Computed values

Task: estimate the r2SCAN+rVV10 result for MgSb2Te4 in C2/m.
Answer: band-gap shift per unit pressure -19.0 meV/GPa, calculated band gap volume deformation potential 0.67 eV and bulk modulus (K) 35.1 GPa